Formula, Symmetry, Method, Lowest ω_opt(Γ) (< 0 if imaginary) [cm^-1]
ZnGa₂SnN₄, "I4̄, No. 82", PET-OMAD-S (machine-learned potential), 151.5
HfTi₂GeO₈, "Imm2, No. 44", DFT (PBEsol), -115.0
In₂B₂P₃Sb, "R3m, No. 160", DFT (r2SCAN), 44.66
CoAlCu, I4mm, DFT (PBEsol), 210.4